DFT results

WSi2 (tungsten silicide), crystal surface cut parallel to the (3 3 -2) plane, C11b structure, unreconstructed, vicinal to (110), third lowest-energy edge termination in PBEsol at midway chemical potentials, whose least coordinated atom is W with 5 neighbours, with 1 fewer Si atom per period than the crystal and its terraces would have by r2SCAN+rVV10 on rescaled PBEsol geometries (remark: not checked against measurements) → surface energy (chemical potentials midway between the pure elements' limits) 3.19 J/m²
bare Ru(0001), reaction Ru(dmbd)(CO)3 → Ru(dmbd)(CO)3* (between the inhibitors; Ru(dmbd)(CO)3 = tricarbonyl(2,3-dimethylbutadiene)ruthenium) at a full inhibitor layer of aniline (bound by aniline → C6H6N* + ½ H2; 1.9 per nm²), 1.57 nm² cell, gas at 10 Pa by transition-state theory on rev-vdW-DF2//r2SCAN+rVV10 (remark: not checked against measurements; from a constrained structure, not a true saddle; the top may be a constrained point on the way into the layer; with estimated vibrations) → log10 of the rate constant of the reaction from the adsorbed state in s⁻¹ (250 °C) 7.3